Computed values

* SnSiO4 (C2221), (110) surface, 10.2 Å film: LDA electron affinity 6.15 eV
* Hf3S4Se2 (No. 12), two-dimensional (2D) nanosheet, 1 layer: HSE06@PBE electron affinity 4.70 eV
* In2GaAlN4 (P3m1), (11-20) surface, 6.7 Å film: PBE electron affinity 4.46 eV
* wurtzite CdS (11-20) surface, 10.5 Å film: PBE electron affinity 4.35 eV; vs expt.: CdS (P63mc): electron affinity = 4.5 eV
* CsI, film with its surfaces parallel to the (110) planes, about 10 Å thick, with K for the outermost Cs: PBEsol electron affinity 2.32 eV
* CsBaI3 (001) surface (No. 62), 10.1 Å film: PBEsol electron affinity 1.92 eV
* HfMoN2 (11-20) surface (No. 187), 4.4 Å film: LDA electron affinity 3.41 eV
* wurtzite HgS (P63mc), (11-20) surface, 8.3 Å film: PBEsol electron affinity 4.76 eV
* GeSiN2O (P21), (001) surface, 4.8 Å film: revPBE electron affinity 3.58 eV
* InTaS2Se2 (No. 6), two-dimensional (2D) nanosheet, 2 layers: PBE+D3(BJ) (remark: doubtful) electron affinity 5.48 eV
* ordered SnS1.5Se0.5 (110) surface (No. 44), 10.5 Å film: PBEsol electron affinity 5.22 eV
* ordered W0.5Mo0.5Te2 (No. 51), two-dimensional (2D) nanosheet, 3 layers: HSE06@PBE electron affinity 3.51 eV
* Mo2SSe3 (Cm), sheet, 1 layer: PBE+D3(BJ) (remark: doubtful) electron affinity 3.68 eV
* GaAlNP (11-20) surface (No. 156), 7.0 Å film: PBE+D4 electron affinity 4.27 eV
* ordered Ge0.25Si0.75 (010) surface (No. 26), 20.1 Å film, hydrogen-capped: LDA electron affinity 3.95 eV
* LiGaSe2 (11-20) surface (No. 160), 4.1 Å film: LDA electron affinity 4.03 eV